First-principles data

Crystal	Space group	System	Method	Theoretical band gap [eV]
HgAlTeBr	P3m1	-	HSE06	2.92
Ba₄Mg₂CuAuSn₄	Imm2	-	rev-vdW-DF2	0.00
ScAg2Si2	I4/mmm	-	HISS	0.00
TaTiWMo	F-43m	-	HSE06	0.00
RbAcSeTe	R3m	-	HSE06	2.77
ordered Cs₀.₅Rb₀.₅S	Imm2	-	PBEsol	1.71
Ge-III	-	-	AK13	0.90
Sr2AuP	Fm-3m	-	HSE06	0.96
In₂GaAl₃As₆	P-4m2	keeping the In₂GaAl₃Sb₆ lattice	PBEsol	0.00
Ag₂Zn₃Al	R-3m	-	HSE06	0.00
YNiSi₂	R-3m	-	PBEsol	0.00
fluorite-type CoSi2	Fm-3m	+2% biaxial strain in the (111) plane, other dimensions held	HSE06	0.00